Crystal & Case & Functional & Remark & C_Q (e²qQ/h) of ¹¹⁵In [MHz] \\
\hline
InGaZnO4 quenched into the amorphous state at 270 K ps⁻¹ & In atom (bonded to 5 O; 3.25 Å from the defect) at interstitial H (charge +1; as a hydroxyl; nearest metals Ga at 2.3 Å, Ga at 2.7 Å, Zn at 2.7 Å, In at 2.8 Å and Zn at 3.0 Å) & LAK on r2SCAN geometries & such values missed their lab check, which had only other elements; a learned potential made the glass & 184 \\